Crystal, Space group, Theory, Bulk modulus [GPa]
cubic HfVF₆, Fm3̄m, r2SCAN+U, 83
tetragonal Li₂NiGe₂, I4₁/amd, r2SCAN, 77
Hf3CuGa3, C2/m, r2SCAN, 137
orthorhombic MgHf₂N₃, Pnma, r2SCAN, 243
WAlB MAB phase, -, r2SCAN, 245
monoclinic SbI, C2/m, r2SCAN+rVV10, 16
orthorhombic Mn₃Al₄, Immm, r2SCAN, 73
rhombohedral MgPtO₃, R3̄, r2SCAN, 177